GGA-PBE gives AgNbS3 (No. 146) (R3 ordering, 75% unlike pairs) (remark: doubtful: it includes the strain energy of another functional's geometry) a ΔE relative to the R3c configuration of -25.54 meV/atom.
GGA-PBEsol gives ScGaO3 (No. 148) a ΔE relative to the R3c configuration of 12.28 meV/atom.